Task: estimate the r²SCAN result for Mo2Co (#140).
Answer: spin polarisation of the current, negative for the minority spin 0.00 %, lowest plasma frequency of any direction 3.28 eV, highest plasma frequency of any direction 3.78 eV, resistivity times mean free path 12.0 10⁻¹⁶ Ω m², resistivity times mean free path, along the best axis 10.6 10⁻¹⁶ Ω m² and resistivity times mean free path, along the worst axis 12.9 10⁻¹⁶ Ω m²

Q: What does LDA give for the YGe3 (101) surface (#63)?
A: The work function is 4.03 eV.